Simulation summary

antipolar Pbca HfO<sub>2</sub> co-doped with 6.25% Y and 3.12% Ce on the cation sublattice and charge-compensated by 1.56% vacancies on the O sublattice, stress-free, one quasi-random Hf29Y2CeO63 cell by r2SCAN+rVV10 -> unit-cell volume per cation site 33.47 Å3
Sr-doped polar orthorhombic ZrO<sub>2</sub> (Pca2₁) with Sr on 3.12% of cation sites and charge-compensating vacancies on 1.56% of O sites, (111) film at 0% biaxial strain, one quasi-random Zr31SrO63 cell by r2SCAN+rVV10 -> unit-cell volume per cation site 34.15 Å3, mean polar shift of the anions from ideal fluorite positions 0.281 Å, σ<sub>in</sub>-plane, mean (+ tensile, − compressive) 0.0 GPa
non-polar orthorhombic (Pbcn) Hf0.5Zr0.5O2 with Ce on 6.25% of the cation sites, stress-free, one quasi-random Hf15Zr15Ce2O64 cell by r2SCAN+rVV10 -> unit-cell volume per cation site 36.89 Å3
polar orthorhombic (Pca21) Hf<sub>0.5</sub>Zr<sub>0.5</sub>O<sub>2</sub> with Ge on 6.25% of the cation sites, (111) film at -1% biaxial strain, one quasi-random Hf15Zr15Ge2O64 cell, uniform polarization reversal through the tetragonal structure by r2SCAN+rVV10 (remark: the tetragonal structure is distorted) -> cell volume per cation at the saddle point 33.38 Å3, theoretical VBM–CBM gap (at the transition state) 4.63 eV
orthorhombic antipolar ZrO<sub>2</sub> (space group No. 61, Pbca) containing yttrium on 6.25% of its cation sites and charge-balancing oxygen vacancies on 1.56% of its O sites, clamped to the polar phase's (001) plane at +1% biaxial strain, in its own lowest orientation, one quasi-random Zr30Y2O63 cell by r2SCAN+rVV10 -> unit-cell volume per cation site 34.28 Å3, σ<sub>in</sub>-plane, mean (+ tensile, − compressive) 2.9 GPa
Mg-doped wurtzite ZnO with Mg on 25% of cation sites, filling adjacent (0001) planes one after another, stress-free, Zn36Mg12O48 cell by r2SCAN+rVV10 -> unit-cell volume per cation site 23.43 Å3, ratio of lattice constants c/a 1.592, average internal structural parameter u 0.3830
polar orthorhombic (Pca21) HfO2 with Sc on 6.25% of the cation sites and compensating vacancies on 1.56% of the O sites, stress-free, one quasi-random Hf30Sc2O63 cell, uniform polarization reversal with oxygen crossing the cation planes, through Pbcm by r2SCAN+rVV10 -> cell volume per cation at the saddle point 32.45 Å3, theoretical VBM–CBM gap (at the transition state) 3.80 eV
polar orthorhombic (Pca21) ZrO2 with Ba on 3.12% of the cation sites and compensating vacancies on 1.56% of the O sites, (001) film at 0% biaxial strain, one quasi-random Zr31BaO63 cell, lowest unconstrained path found for polarization reversal in 32 formula units by r2SCAN+rVV10 -> cell volume per cation at the saddle point 34.32 Å3, theoretical VBM–CBM gap (at the transition state) 4.23 eV
h-GaN (layers fixed flat) with 50% Sc on the cation sublattice in fully substituted c-axis columns, stress-free, Ga24Sc24N48 cell by r2SCAN+rVV10 -> unit-cell volume per cation site 24.17 Å3, ratio of lattice constants c/a 1.281
wurtzite-type GaN with zinc substituted on 4.17% and tantalum on 2.08% of the cation sites, stress-free, one quasi-random Ga45Zn2TaN48 cell, uniform polarization reversal through the layered hexagonal structure by r2SCAN+rVV10 -> cell volume per cation at the saddle point 22.35 Å3, c/a ratio at the transition state 1.426, theoretical VBM–CBM gap (at the transition state) 1.83 eV
monoclinic (P21/c) ZrO2 with La on 6.25% of the cation sites and compensating vacancies on 1.56% of the O sites, clamped to the polar phase's (111) plane at +2% biaxial strain, in its own lowest orientation, one quasi-random Zr30La2O63 cell by r2SCAN+rVV10 -> unit-cell volume per cation site 34.60 Å3, σ<sub>in</sub>-plane, mean (+ tensile, − compressive) -1.4 GPa
polar orthorhombic (Pca21) Hf0.5Zr0.5O2 with N on 9.38% of the anion sites and compensating vacancies on 4.69% of the O sites, stress-free, one quasi-random Hf16Zr16O55N6 cell by r2SCAN+rVV10 (remark: a more distorted form of the stress-free polar phase is lower) -> unit-cell volume per cation site 33.63 Å3, mean polar shift of the anions from ideal fluorite positions 0.216 Å